rhombohedral ScInO₃ [R3c] / LDA (remark: doubtful: it includes the strain energy of another functional's geometry) / energy of formation -2.86 eV/atom
tetragonal Ba₂HFI₂ [P-4m2], (1+1) SL / WC (remark: doubtful: it includes the strain energy of another functional's geometry) / energy of formation -2.18 eV/atom
trigonal HfRh₂AsP [P3m1], (3+3) SL / r²SCAN / energy of formation -0.88 eV/atom
tetragonal PdRhAl₄ [P4/mmm], (1+1) SL / WC / energy of formation -0.64 eV/atom
cubic Ca₃MgN [Pm-3m] / HSE06 / energy of formation -0.39 eV/atom
rhombohedral Ti₂Co₃Ir₃ [R-3m], (1+1) SL / LDA / energy of formation -0.51 eV/atom
orthorhombic Ti₂TaWMo₂Co₂ [Pmm2], (1+1) SL / PBEsol / energy of formation -0.05 eV/atom
orthorhombic Co₄Pd [Immm] / MACE-MPA-0 (machine-learned potential) / energy of formation 0.05 eV/atom
orthorhombic InAu₂Sb [Amm2] / r²SCAN / energy of formation -0.12 eV/atom
B2 PdAl [Pm-3m] / LDA / energy of formation -0.92 eV/atom; vs experiment: PdAl (phase not stated): formation enthalpy = -39 kcal/mol (298 K)
orthorhombic RbTlF₂ [Pmma], (4+4) SL / rev-vdW-DF2 / energy of formation -2.23 eV/atom
orthorhombic KAgBr₂ [Pmmn], (2+2) SL / PBEsol / energy of formation -1.08 eV/atom